Calculated properties

formula & space group & theory & remark & maximum zone-center phonon frequency (no LO-TO splitting) [cm⁻¹] \\
\hline
CoFeMn$_6$ & P4/mmm, No. 123 & r²SCAN & without LO-TO splitting & 290 \\
Heusler AlFe$_2$V & - & r²SCAN & without LO-TO splitting & 394 \\